Simulation summary

CdAl4P4Se (R3m, #160), Sb_Se, 1 in 4; GGA-PBEsol (remark: doubtful: the moment doesn't fit the electron count, so bands are partly filled on this k-mesh); total spin magnetic moment of the cell 0.556 Bohr magnetons; maximum local spin moment 0.142 Bohr magnetons